Computed values

Calculations on the point defect V_{Cu}[0] in tetragonal PdCuZnAl (space group P4mm) (supercell of 32 atoms) with DFT-r2SCAN yield a mean outward shift of the defect site's first shell of neighbours of -0.068 Å and a largest shift of a host atom of 0.097 Å.
Calculations on the orthorhombic Sr2MgBi2 (110) surface (space group Cmc21) (slab thickness = 18.8 Å) with optB88-vdW yield an electron affinity of 2.13 eV.